Calculated properties

beta-Ga2O3 [C2/m], Ta on Ga's site, charge +1, spin 1/2, on the Ga site with 6 O at a mean 2.00 Å, about Cs symmetry, nucleus: Ta with 6 O at 1.97 to 2.14 Å, part of the defect and with the most spin | PBEsol on HSE06 geometries (remark: transition-metal guests' couplings missed their lab check; sensitive to the k-mesh; much of the isotropic part may be the PAW potential's error; the PAW potential made test molecules' isotropic parts too large; rough, as it's sensitive to the k-mesh; the orbital term is left out, and may be large; the isotropic part lacks core polarization) | isotropic ¹⁸¹Ta hyperfine coupling a 135 MHz
monoclinic zirconium(IV) oxide [P21/c], Ta atom occupying a Zr lattice site paired with a La atom occupying a Zr lattice site (TaZr–LaZr), charge +1, spin 1/2, about C1 symmetry, nucleus: Ta with 7 O at 1.90 to 2.33 Å, part of the defect, 2.12 Å from the atom with the most spin | HSE06 hybrid DFT (remark: transition-metal guests' couplings missed their lab check; a lower, rearranged state exists; the PAW potential made test molecules' isotropic parts too large; the isotropic part lacks core polarization; in a test radical the isotropic part was over 25% off the all-electron value) | isotropic ¹⁸¹Ta hyperfine coupling a -69.9 MHz
HfZrO4 [Pc], Ga on Hf's site next to Ta on Hf's site, polar orthorhombic phase, Hf and Zr in alternate (001) planes, charge -1, spin 1/2, about C1 symmetry, nucleus: Ta with 7 O at 1.98 to 2.33 Å, part of the defect and with the most spin | DD-PBE0 on HSE06 geometries (remark: transition-metal guests' couplings missed their lab check; much of the isotropic part may be the PAW potential's error; the PAW potential made test molecules' isotropic parts too large; the orbital term is left out, and may be large; the isotropic part lacks core polarization) | isotropic ¹⁸¹Ta hyperfine coupling a -534 MHz